Calculated properties

a-InGaZnO4 model prepared by cooling at 3 K/ps, O atom (bonded to 1 In, 1 Ga and 2 Zn; 3.50 Å from the defect) at interstitial H (charge +1; as a hydroxyl; nearest metals Zn at 2.4 Å, Zn at 2.5 Å, In at 2.6 Å, In at 2.8 Å and Ga at 3.3 Å) / HSE06 on r2SCAN geometries (remark: such values missed their lab check; a learned potential made the glass) / C_Q(¹⁷O): 2.76 MHz